Calculated properties

Calculations on a Si dangling bond (backed by three N) near the interface of SiO2 on Si3N4 (distance from interface 1 into the amorphous Si$_3$N$_4$: 2.0 Å) with DFT-r2SCAN (remark: one site in one model; the glass itself may hold the carrier; the same calculation in HSE06 missed its lab check) yield a thermodynamic charge-state transition energy (+1/0) measured from the valence band top of amorphous Si$_3$N$_4$ of 0.42 eV.